Sn2PtNiSr [P4/nmm] | vdW-DF-C09 | density of states within about 0.2 eV of the Fermi level: 0.572 states/eV per atom
tetragonal YSi2 | HISS | density of states within about 0.2 eV of the Fermi level: 0.308 states/eV per atom
IrTaTi2 [Ama2] | MGGAC | density of states within about 0.2 eV of the Fermi level: 0.918 states/eV per atom
PdNiSr2 [P63/mmc] | PBEsol | density of states within about 0.2 eV of the Fermi level: 0.770 states/eV per atom | spin polarisation near the Fermi level: -1.19 % | shear modulus (Hill average): 11.57 GPa | Young's modulus (Hill average): 30.40 GPa | elastic constant C11: 71.74 GPa | elastic constant C12: 31.04 GPa